DFT results

[DFT-r2SCAN] orthorhombic HfTi2 (space group Cmcm, No. 63): interband ε2 at 3 eV = 16, interband ε2 at 5 eV = 7.0
[r2SCAN+rVV10] rhombohedral HfS8Zr3 (space group R-3m, No. 166): mean Bader effective charge QB of Hf = 2.24 e, mean Bader effective charge QB of Zr = 2.20 e, mean Bader effective charge QB of S = -1.10 e